[r2SCAN+rVV10] K2AgAs in Cmcm: stiffness matrix element C11 = 50.3 GPa, stiffness matrix element C12 = 11.0 GPa, stiffness matrix element C13 = 7.8 GPa, stiffness matrix element C22 = 49.4 GPa, stiffness matrix element C23 = 23.3 GPa, stiffness matrix element C33 = 44.2 GPa
[r2SCAN meta-GGA] Mg8Rh in I4/mmm: stiffness matrix element C11 = 58.3 GPa, stiffness matrix element C12 = 35.7 GPa, stiffness matrix element C13 = 46.1 GPa, stiffness matrix element C33 = 60.9 GPa, stiffness matrix element C44 = 58.3 GPa, stiffness matrix element C66 = 52.0 GPa